r²SCAN run on WTaZr₂C₄ [P2/m, monoclinic] finished: electronic DOS in a window of about ±0.4 eV centered on the Fermi energy = 0.289 states/eV per atom
HSE run on TaRu5Si4, (101) film, about 9 Å thick (on the ordered crystal's own axes) finished: electronic DOS in a window of about ±0.2 eV centered on the Fermi energy = 0.260 states/eV per atom